Computed values

Calculations on Cl-doped Cu Σ5 (310)[001] symmetric tilt grain boundary (fcc) (A = 0.81 nm² per solute) with DFT (r2SCAN) (remark: this method missed its lab check) yield a segregation energy from a substitutional site in bulk Cu (negative if bound) (most stable site) of -1.25 eV.